DFT results

As2Se3, sheet
functional: HSE06@PBE
calculated minimum vertical band gap: 1.380 eV